Q: What does optB86b-vdW give for Y2SbTe4 in Cmcm, no. 63?
A: The crystal density is 6.64 g/cc, the signed distance to the hull of all other phases (positive above) is 20 meV per atom and the density of states at the Fermi level is 0.22 per eV per atom.